First-principles data

crystal  symmetry  method  interband part of Im ε(ω) at a photon energy of 3 eV  interband part of Im ε(ω) at a photon energy of 5 eV
tetragonal ScPd8  I4/mmm  DFT (r2SCAN)  15  5.5